Simulation summary

hexagonal Mo<sub>2</sub>S<sub>8</sub>SnTa (#187) | PBE+D3(BJ) | density of states within about 0.4 eV of the Fermi level: 0.219 states/eV per atom
cubic CoNiSi(110) surface (#216), 7.6 Å slab | DFT-PBEsol (remark: doubtful: it includes the strain energy of another functional's geometry) | surface energy: 1.96 J/m²